Calculated properties

In_As near the HfO$_2$/In-terminated InAs(001) interface, 5.0 Å into the InAs from interface 2, the lower cation-terminated (001) face of InAs against HfO2, at a site bonded to 4 In by TASK (remark: one site in one model; the same calculation in HSE06 missed its lab check) -> E$_t$ − E$_v$ (+1/0), InAs 0.12 eV, E$_t$ − E$_v$ (0/-1), InAs 0.40 eV